Simulation summary

SnAsN [P2_1/c, no. 14]; r2SCAN+rVV10; zz component of the Sn electric-field-gradient tensor in its principal axis system -0.50 ×10²¹ V/m²; asymmetry parameter of the electric field gradient at Sn 0.70; zz component of the As electric-field-gradient tensor in its principal axis system -9.84 ×10²¹ V/m²; asymmetry parameter of the electric field gradient at As 0.03; absolute value of eQV_zz/h at the arsenic nucleus 74.0 MHz; highest nuclear quadrupole resonance frequency of arsenic 37.0 MHz
Y2PdGa [P4/mmm, no. 123]; r²SCAN; zz component of the Ga electric-field-gradient tensor in its principal axis system -2.43 ×10²¹ V/m²; asymmetry parameter of the electric field gradient at Ga 0.00; absolute value of eQV_zz/h at the gallium nucleus 10.0 MHz; highest nuclear quadrupole resonance frequency of gallium 5.02 MHz
LaCeAg2O2Se2 [P4mm, no. 99]; r²SCAN; zz component of the O electric-field-gradient tensor in its principal axis system -0.48 ×10²¹ V/m²; asymmetry parameter of the electric field gradient at O 0.00; absolute value of eQV_zz/h at the oxygen nucleus 0.295 MHz; highest nuclear quadrupole resonance frequency of oxygen 0.089 MHz
CaThV2O8 [I-4m2, no. 119]; r²SCAN; zz component of the Ca electric-field-gradient tensor in its principal axis system 1.40 ×10²¹ V/m²; asymmetry parameter of the electric field gradient at Ca 0.00; absolute value of eQV_zz/h at the calcium nucleus 1.38 MHz; highest nuclear quadrupole resonance frequency of calcium 0.297 MHz; zz component of the Th electric-field-gradient tensor in its principal axis system 2.99 ×10²¹ V/m²; asymmetry parameter of the electric field gradient at Th 0.00
La3Rh6Sb2 [Im-3m]; r²SCAN; zz component of the Sb electric-field-gradient tensor in its principal axis system -25.2 ×10²¹ V/m²; asymmetry parameter of the electric field gradient at Sb 0.00; absolute value of eQV_zz/h at the antimony nucleus 331 MHz; highest nuclear quadrupole resonance frequency of antimony 99.2 MHz
ScMgPd4In2 [R-3m, no. 166]; r²SCAN; zz component of the Sc electric-field-gradient tensor in its principal axis system 0.11 ×10²¹ V/m²; asymmetry parameter of the electric field gradient at Sc 0.00; absolute value of eQV_zz/h at the scandium nucleus 0.610 MHz; highest nuclear quadrupole resonance frequency of scandium 0.131 MHz; zz component of the Mg electric-field-gradient tensor in its principal axis system -0.19 ×10²¹ V/m²; asymmetry parameter of the electric field gradient at Mg 0.00
ordered VW0.5Mo0.5 [P4/mmm, no. 123]; r²SCAN; zz component of the V electric-field-gradient tensor in its principal axis system -0.94 ×10²¹ V/m²; asymmetry parameter of the electric field gradient at V 0.98; absolute value of eQV_zz/h at the vanadium nucleus 1.18 MHz; highest nuclear quadrupole resonance frequency of vanadium 0.226 MHz; zz component of the W electric-field-gradient tensor in its principal axis system -2.50 ×10²¹ V/m²; asymmetry parameter of the electric field gradient at W 0.00
CaTcO3 [Pnma, no. 62]; r²SCAN; zz component of the Ca electric-field-gradient tensor in its principal axis system -2.14 ×10²¹ V/m²; asymmetry parameter of the electric field gradient at Ca 0.05; absolute value of eQV_zz/h at the calcium nucleus 2.11 MHz; highest nuclear quadrupole resonance frequency of calcium 0.452 MHz; zz component of the Tc electric-field-gradient tensor in its principal axis system -0.85 ×10²¹ V/m²; asymmetry parameter of the electric field gradient at Tc 0.66